First-principles data

compound; symmetry; system; theory; result
vacancy-ordered double perovskite Rb2SeBr6; -; uniaxially strained by +2.4% along [111], zero transverse strain; GGA-PBEsol; "energy relative to the unstrained cell 1.214 meV/atom; uniaxial stress, positive in tension 0.535 GPa"
ordered In0.8Ga0.2Sb0.4As0.6; Cm; +1% biaxial strain in (100), no Poisson relaxation; MACE-MPA-0 (machine-learned potential); "energy relative to the unstrained cell 2.082 meV/atom; mean in-plane stress, positive in tension 1.056 GPa"
Al5NiPt2Co2; Amm2; uniaxially strained by +2.4% along [010]; MACE-MPA-0 (machine-learned potential); "energy relative to the unstrained cell 3.328 meV/atom; uniaxial stress, positive in tension 3.578 GPa"
CrBaS2; P4/nmm; (001) biaxial strain, ε = +3%; MACE-MPA-0 (machine-learned potential); "energy relative to the unstrained cell 15.91 meV/atom; mean in-plane stress, positive in tension 3.280 GPa"
Si2CN4; Aea2; uniaxially strained by +1% along [010]; SevenNet-l3i5 (machine-learned potential); "energy relative to the unstrained cell 1.506 meV/atom; uniaxial stress, positive in tension 3.608 GPa"
BaMg2Si2O7; C2/c; -2% uniaxial strain along [100]; GGA-PBEsol; "energy relative to the unstrained cell 1.241 meV/atom; uniaxial stress, positive in tension -1.536 GPa"
SnAl2CdO6; P-3m1; +2% biaxial strain in (0001), no Poisson relaxation; r2SCAN+D3(BJ); "energy relative to the unstrained cell 10.73 meV/atom; mean in-plane stress, positive in tension 7.556 GPa"
SnGe6Se3Te4; R3m; +1.5% biaxial strain in (0001), no Poisson relaxation; r2SCAN+rVV10; "energy relative to the unstrained cell 4.122 meV/atom; mean in-plane stress, positive in tension 1.749 GPa"